amorphous multicomponent oxide with In, Ga and Zn cations in a mole ratio of 1:1:4, In atom (neighbours O at 2.16, 2.17, 2.20, 2.20, 2.21 and 2.35 Å; nearest metal Ga at 3.01 Å; 4.17 Å from the defect) at an O vacancy (charge +1; the missing O was bonded to 1 In and 3 Zn; nearest metals Zn at 1.7 Å, Zn at 1.9 Å, In at 2.1 Å, Zn at 2.5 Å and Ga at 3.6 Å) | LAK on r2SCAN geometries (remark: a learned potential made the glass; it may ionize in a larger cell; this form is never the stable one in HSE06) | integrated s spin density within the atom's PAW sphere 0.001 electrons | atomic p spin population (PAW sphere) 0.000 electrons | d component of the site-projected spin magnetisation (PAW sphere) 0.000 electrons
dissociative attachment process e + BeBr2 → Br + BeBr⁻ in the gas phase | r2SCAN-D4//ωB97X-D3(BJ) (remark: not checked against measurements) | thermochemical onset at 0 K 3.70 eV
Sn(NMe2)4 adsorbed on bare Ir(111), coverage 0.98 per nm², reacted: split into SnC6H18N3 (on Ir) and C2H6N (on Ir), 1 Sn-N bond opened | rev-vdW-DF2 (remark: the same calculation in r2SCAN+rVV10 missed its lab check; other products may be lower) | adsorption energy of the reacted state relative to the gas-phase molecule (negative if exothermic) -4.09 eV
lone tantalum adatom on suspended monolayer 1H-WS2 with one oxygen dopant replacing an S atom of the upper face | rev-vdW-DF2 on r2SCAN+rVV10 geometries (remark: the same calculation in r2SCAN+rVV10 missed its lab check; a lower state that displaces an atom of the sheet isn't counted) | E_ads at the most favorable site, referenced to the isolated atom, positive for binding 3.66 eV | lowest-energy-site energy with respect to an adatom on the pristine monolayer -1.42 eV